Calculated properties

- bare Ru(0001), reaction Ru(dmbd)(CO)3 → C9H9O3Ru* + H* (by C-H scission; Ru(dmbd)(CO)3 = tricarbonyl(2,3-dimethylbutadiene)ruthenium) at a full inhibitor layer of 3-hexyne (bound by hexyne → C6H9* + ½ H2; 3.2 per nm²), less one molecule per cell,, 1.57 nm² cell, gas at 10 Pa: transition-state theory on r²SCAN+rVV10 (remark: not checked against measurements; a product has no bond to the surface, and might desorb; assumes that the H is carried off; with estimated vibrations) log10 of the net rate per site in s⁻¹, ignoring competing reactions (150 °C) -11.5, log10 of the net rate per site in s⁻¹, ignoring competing reactions (250 °C) -9.9, log10 of the net rate per site in s⁻¹, ignoring competing reactions (350 °C) -8.7
- a-HfO2 (OH coverage 6.7 nm⁻²) after Ru(dmbd)(CO)3(g) → Ru(dmbd)(CO)2(ads) + CO(g), reaction Ru(dmbd)(CO)2* + H2 → RuH(CO)2(dmbd·H)* (and then RuC8H12O2 leaves to the gas), 10 Pa gas pressure, 1.19 nm² cell: transition-state theory on r²SCAN+rVV10 (remark: not checked against measurements; an upper limit; one patch of a glass that a learned potential made; the precursor's own reaction is doubtful; the saddle may be that of another motion) log10 of the net rate per site in s⁻¹, ignoring competing reactions (150 °C) -5.4, log10 of the net rate per site in s⁻¹, ignoring competing reactions (250 °C) -3.3, log10 of the net rate per site in s⁻¹, ignoring competing reactions (350 °C) -1.9, log10 of the net rate per site in s⁻¹, ignoring competing reactions (450 °C) -0.8
- amorphous Si3N4 with surface densities of 4.3 NH2 and 4.3 NH per nm², reaction N-H* + MoO2Cl2 → N-MoO2Cl* + HCl at a full inhibitor layer of trichloro(propyl)silane (bound by Si(nPr)Cl3 + H* → SiC3H7Cl2* + HCl; 2.6 per nm²), less one molecule per cell,, 10 Pa gas pressure, 1.16 nm² cell: transition-state theory on optB88-vdW//r²SCAN+rVV10 (remark: not checked against measurements; from a constrained structure, not a true saddle; its edge-sharing tetrahedra may be unusually reactive; one patch of a glass that a learned potential made; the slab has a lower form; with estimated vibrations) log10 of the net rate per site in s⁻¹, ignoring competing reactions (250 °C) -4.9, log10 of the net rate per site in s⁻¹, ignoring competing reactions (400 °C) -3.8, log10 of the net rate per site in s⁻¹, ignoring competing reactions (550 °C) -3.1
- a-SiO2 slab with 4.1 surface OH per nm², reaction O-H* + HfCpCl3 → O-HfCl3* + CpH (HfCpCl3 = trichloro(cyclopentadienyl)hafnium) at a full inhibitor layer of bis(dimethylamino)dimethylsilane (bound by SiMe2(NMe2)2 + H* → SiC4H12N* + C2H7N; 2.1 per nm²), 10 Pa gas pressure, 1.45 nm² cell: transition-state theory on r²SCAN+rVV10 (remark: not checked against measurements; an unconfirmed saddle; one patch of a glass that a learned potential made; the separated products may be too high; the slab has a lower form; with estimated vibrations) log10 of the net rate per site in s⁻¹, ignoring competing reactions (150 °C) -17.7, log10 of the net rate per site in s⁻¹, ignoring competing reactions (250 °C) -14.8, log10 of the net rate per site in s⁻¹, ignoring competing reactions (350 °C) -12.8
- amorphous Al2O3 with 7.2 OH per nm², reaction [C6H6N]* + Ru(tmm)(CO)3 → [C6H6N]Ru(tmm)(CO)2* + CO (Ru(tmm)(CO)3 = tricarbonyl(trimethylenemethane)ruthenium) at a full inhibitor layer of aniline (bound by aniline + OH* → C6H6N* + H2O; 4.5 per nm²), less one molecule per cell,, 1.11 nm² cell, gas at 10 Pa: transition-state theory on ωB97M-V//r²SCAN+rVV10 (remark: not checked against measurements; an unconfirmed saddle; one patch of a glass that a learned potential made; the slab has a lower form; with estimated vibrations) log10 of the net rate per site in s⁻¹, ignoring competing reactions (150 °C) -14.0, log10 of the net rate per site in s⁻¹, ignoring competing reactions (250 °C) -11.7, log10 of the net rate per site in s⁻¹, ignoring competing reactions (350 °C) -10.1
- bare (111) face of copper, reaction SiH4 → SiH3* + H*, 10 Pa gas pressure, 0.88 nm² cell: transition-state theory on r²SCAN+rVV10 (remark: this method missed its lab check on sticking probabilities; assumes that the H is carried off; the saddle may be that of another motion) log10 of the net rate per site in s⁻¹, ignoring competing reactions (150 °C) 4.7, log10 of the net rate per site in s⁻¹, ignoring competing reactions (250 °C) 4.6, log10 of the net rate per site in s⁻¹, ignoring competing reactions (350 °C) 4.6, log10 of the net rate per site in s⁻¹, ignoring competing reactions (450 °C) 4.5
- bare W(110), reaction MoCp2H2 → MoH(C5H5)2* + H* (MoCp2H2 = bis(cyclopentadienyl)dihydridomolybdenum) at a full inhibitor layer of acetic acid (bound by AcOH → C2H3O2* + ½ H2; 7.4 per nm²), less one molecule per cell,, 1.48 nm² cell, gas at 10 Pa: transition-state theory on optB88-vdW//r²SCAN+rVV10 (remark: not checked against measurements; from a constrained structure, not a true saddle; its electronic state is in doubt; the final products' energy is unknown; the inhibitors move aside, over an unknown barrier; with estimated vibrations) log10 of the net rate per site in s⁻¹, ignoring competing reactions (150 °C) -34.1, log10 of the net rate per site in s⁻¹, ignoring competing reactions (250 °C) -27.7, log10 of the net rate per site in s⁻¹, ignoring competing reactions (350 °C) -23.4